Compound & System & Functional & Result \\
\hline
beta-SiC & $\mathrm{V_{Si}}$–$\mathrm{P_{Si}}$ pair, 3C polytype, charge 0, spin 3/2, about Cs symmetry, nucleus: Si with 4 C at 1.83 to 1.92 Å, 4.91 Å from the atom with the most spin, mean of 2 alike & PBEsol on HSE06 geometries & site spin magnetisation (Voronoi-cell integration) 0.013 electrons \\
monoclinic HfO$_2$ & $\mathrm{W_{Hf}}$–$\mathrm{Sc_{Hf}}$ pair, charge 0, spin 1/2, about C1 symmetry, nucleus: W with 7 O at 1.90 to 2.22 Å, part of the defect and with the most spin & HSE06 & site spin magnetisation (Voronoi-cell integration) 0.763 electrons; l = 0 projected spin population in the atom's PAW sphere 0.042 electrons; net p-electron spin within the atom's projector augmented-wave sphere 0.003 electrons; d-projected spin magnetization within the atom's PAW sphere 0.739 electrons; f-projected spin magnetization within the atom's PAW sphere 0.001 electrons \\